Computed values

compound & space group & functional & average bond length from P to its 3 closest atoms [Å] & average bond length from As to its 3 closest atoms [Å] \\
\hline
AlAsB₃NP₂ & Pm & r2SCAN & 1.990 & 2.028 \\